{"compound": "a-GaZnO (Ga:Zn = 1:2)", "system": "O atom (bonded to 3 Zn at 1.83 to 1.97 Å), defect-free, quenched sample 4", "method": "HSE06 on r²SCAN geometries", "remark": "such values missed their lab check; a learned potential made the glass", "¹⁷O quadrupolar coupling constant C_Q [MHz]": 5.35}
{"compound": "a C dangling bond (backed by three Si) near the interface of SiO2 on the polar faces of 4H-SiC", "system": "0.8 Å into the 4H-SiC from interface 2, the C face, (000-1), of 4H-SiC against SiO2, total charge 0, reaction: C• + H2S → C-SH + H", "method": "RPBE", "remark": "one path at one site in one model; the bonds that change differ from those named; the end is hardly a minimum; not checked against measurements", "final-state energy, E_FS, with the bare neutral dangling bond and H2S in the gas phase as the energy zero [eV]": 3.51}